[PBE0-D3(BJ)//ωB97X-D3(BJ)] gaseous TaCl3I, name: trichloroiodotantalum (remark: not checked against measurements; probably a little low, as the bonds to iodine come out too short): vertical electron affinity = 1.74 eV, anion vertical detachment energy = 2.30 eV